Task: estimate the rev-vdW-DF2 result for the reaction MoCp2Cl2* + Si(CH3)3* → MoCp2Cl* + SiCl(CH3)3* on Mo(110) (remark: this method puts whole depositions too far uphill).
Answer: reaction energy E_rxn, non-interacting separate adsorbates -1.66 eV

Task: estimate the optB88-vdW//rev-vdW-DF2 result for the reaction Ru(tmm)(CO)3* + O* → Ru(CH2C(CH)CH2)(CO)3* + OH* on Ru(10-11) (tmm: trimethylenemethane) (remark: this method puts whole depositions too far uphill).
Answer: reaction energy E_rxn, non-interacting separate adsorbates -0.19 eV

Task: estimate the RPBE//rev-vdW-DF2 result for the reaction cyclo[CH(O)CHCHCHCH]* → (Cp)* + O* on Rh(111) precovered with 9.9 O per nm² (1.01 nm² cell) (remark: not checked against measurements; the layer rearranges into a higher form than its reference, and a lower one may exist; the search may have missed a lower arrangement of the layer).
Answer: reaction energy E_rxn, non-interacting separate adsorbates -0.08 eV

Task: estimate the ωB97M-V//r2SCAN+rVV10 result for the reaction O-H* + Mo(C6H6)2 → O-Mo(C6H6)(C6H6·H)* on amorphous SiO2 with 4.1 OH per nm² (1.45 nm² cell) (remark: not checked against measurements; a structure isn't fully relaxed; one patch of a glass that a learned potential made; the slab has a lower form).
Answer: reaction energy from the separated reactants to the adsorbed products, with the surface annealed -0.94 eV

Q: What does HSE06-D3(BJ)//r2SCAN+rVV10 give for the reaction BCl3(g) → BCl2* + Cl* (dissociative adsorption) at neighbouring atoms of two dimers in one row (bare Ge and bare Ge) on otherwise H-covered Si(001)-2×1 (2.36 nm² cell) (remark: not checked against measurements)?
A: The product energy referenced to the separated reactants is -1.99 eV.

Task: estimate the rev-vdW-DF2//r2SCAN+rVV10 result for the reaction Ta(NMe2)5 → Ta(NMe2)4* + NMe2* (Ta(NMe2)5 = pentakis(dimethylamido)tantalum) at a full inhibitor layer of butanethiol (bound by BuSH → C4H9* + S* + ½ H2; 2.7 per nm²), less one molecule per cell, on clean tungsten (110) surface (1.48 nm² cell) (remark: not checked against measurements; a product has no bond to the surface, and might desorb; the inhibitors move aside, over an unknown barrier).
Answer: E(adsorbed products) − E(separated reactants) -0.61 eV

Task: estimate the RPBE//r2SCAN+rVV10 result for the etch step (*Si)GeBr3 → *SiBr + GeBr2(g) (GeBr2 leaving) on Si(111) covered by 1 ML H (one per top Si atom) (1.15 nm² cell) (remark: r2SCAN+rVV10 missed its lab check on desorption).
Answer: E_rxn to the isolated products -0.20 eV and E_des of the gaseous product -0.12 eV

Q: What does rev-vdW-DF2 give for *Al(C2H5)Cl2 → *Al(C2H5)Cl + *Cl on theta-CuAl2(001) (Al-terminated) (remark: this method puts whole depositions too far uphill)?
A: The reaction energy E_rxn, non-interacting separate adsorbates is 0.10 eV.

Q: What does optB88-vdW//rev-vdW-DF2 give for the surface reaction IrF6* + Al* ⟶ IrF5* + AlF* on the Ir(111) slab (remark: this method puts whole depositions too far uphill)?
A: The reaction energy E_rxn, non-interacting separate adsorbates is -3.03 eV.

Q: What does optB88-vdW//rev-vdW-DF2 give for N2* → 2 N* on Co(0001) (remark: not checked against measurements)?
A: The reaction energy E_rxn, non-interacting separate adsorbates is -0.50 eV.